Calculated properties

[DFT-r2SCAN] amorphous InGaZnO4, Ga atom (bonded to 4 O; 2.80 Å from the defect) at interstitial H (charge +1; as a hydroxyl; nearest metals Zn at 2.3 Å, In at 2.5 Å, In at 2.6 Å, Ga at 2.8 Å and Zn at 3.0 Å) (remark: not checked against measurements; a learned potential made the glass; without the cell's charged background, about 0.2 eV higher per unit of positive charge; with the core hole its sign may differ): initial-state gallium 1s core-electron binding energy minus its mean value in the film without defects = -0.06 eV, Ga 1s BE shift (initial state only, same atom, defective minus pristine) = 0.07 eV